First-principles data

At the r2SCAN meta-GGA level, Au9InSn2 in P2 (+3.6% biaxial strain in the (001) plane) shows an average volume per atom of 19.2 Å^3/atom.

According to r2SCAN meta-GGA, Mo3VN4 in P-3m1 ((0001) plane strained biaxially by +1%) has an average volume per atom of 9.8 Å^3/atom.

At the GFN1-xTB (tight binding) level, InGaAl4P6 in C222 (+1.5% uniaxial strain along [010]) shows an average volume per atom of 22.4 Å^3/atom.

According to DFT (PBE), wurtzite cadmium selenide has a calculated VBM–CBM gap of 0.55 eV. Experimentally, it has a band gap of 1.7 eV (hexagonal).